With PBE0-D3(BJ)//ωB97X-D3(BJ), we obtain for the gas-phase reaction Sn(OH)3Cl + H2O → Sn(OH)4 + HCl a Δ_rH(298 K) of 60.9 kJ mol⁻¹. With ωB97M-V/SMD//B3LYP-D4, we obtain for the second transition state in the aqueous oxidation of the Si-Si bond of SiF3-SiH2PH2 (a cluster model of phosphorus-doped silicon) by H2O2 (3 further explicit waters, etchant at 1 mol/L, multistep oxidation; at this point: H transfer) a Wiberg bond index (WBI) for the Si-Si bond to the departing group of 0.86, an IAO atomic charge at the Si centre of 1.65 e and an IAO atomic charge on the departing Si atom of 0.28 e.